When MgZnBe₂Te₄ in No. 4 is calculated with HSE06, the calculated bandgap energy is 2.8 eV. When NiTi₇O₁₆ in No. 2 is calculated with r²SCAN, the atomic volume is 10 Å³/atom. We ran r²SCAN+U on CaCoSi2O6 in C2/c and found that its mass per unit volume is 3.75 g/cc and its ΔE vs. competing phases is -9 meV atom⁻¹. We ran r²SCAN on a Pd₄Au₂Hg₂Sb(150) slab in No. 65 and found that its work function is 4.5 eV. When GeSi₄As in No. 166 is calculated with r²SCAN+D4, the mass per unit volume is 3.58 g/cc, the ΔE vs. competing phases is 87 meV atom⁻¹ and the density of states at the Fermi level is 0.12 per eV per atom. We ran HSEsol on CaSi₂Se₅ in No. 64 and found that its formation enthalpy is -0.9 eV per atom. When HgZn3O4 in Pmn21 is calculated with HSE06, the calculated bandgap energy is 1.3 eV. We ran GGA-PBEsol on the (10-11) surface of Ac3Mg3Ni2Zn in P-62m (no spin) and found that its work function is 3.1 eV. When LaPtThN3 in Imm2 is calculated with r²SCAN, the mass per unit volume is 10.95 g/cc, the ΔE vs. competing phases is 46 meV atom⁻¹ and the cohesive energy is 6.28 eV per atom. We ran PET-MAD corrected by r²SCAN+rVV10, by classical dynamics on Na8Ta2WSe12 in Cc (element: Na, temperature: 600, vacancies: 2) and found that its log10 of the Na tracer diffusion coefficient (or its upper bound) at 600 K with 2% Na vacancies, from MD with a DFT-corrected potential is -4.99 cm²/s, its log σ_ion (or upper bound) for Na at T = 600 K and 2% Na-site vacancy concentration is -0.07 log₁₀ of S/cm and its Ea for Na diffusion (2% Na-site vacancies, DFT-corrected MLIP-MD) is 0.12 eV. We ran r²SCAN on KSc30Se45 in C2/m and found that its B0 is 18 GPa. We ran r²SCAN on a Na₃Be₂ZnP₃(0001) slab in No. 189 and found that its ionization potential is 1.8 eV.